First-principles data

At the rev-vdW-DF2 level, the reaction Ir(CH2CHCHCH2)(Cp)* → Ir(Cp)* + CH2CHCHCH2* on Ir(211) precovered with 7.7 CO per nm² (cell cross-section 1.82 nm^2) (remark: the saddle has no imaginary mode on a rigid slab) shows a length of the breaking Ir-C bond in the transition state of 2.70 Å, a net atomic Bader charges summed over the adsorbate in the transition state of 0.49 e and a ΔZPE‡ (forward) of -0.02 eV.
At the r²SCAN level, the N_P–H_i pair in zinc blende gallium monophosphide (space group #216) (charge -1, C2v symmetry, local vibrational mode: the 6th highest of 6) (remark: the cell may be too small) shows an isotopic shift in harmonic frequency on replacing the defect's ¹⁴N with ¹⁵N of -10.2 cm-1.